DFT results

Within r2SCAN on r2SCAN+rVV10 geometries, the reaction Si-O + HCl → Si-Cl + H-O of one molecule with one Si-O bond in amorphous SiO2 of ordinary density, built by bond switching (at one 1.63 Å bond picked for a low product, with the attacked Si bonded to 4 O, and the leaving O to 2 Si at an angle of 130° to the bond) (remark: barely checked against measurements; the glass is a bond-switching model; probably about 0.2 eV too low, to judge by coupled cluster on molecules) is found to have a transition-state energy relative to the gas-phase molecule and pristine glass of 1.04 eV and an E_act with respect to the molecule's most favorable state next to the bond of 1.10 eV.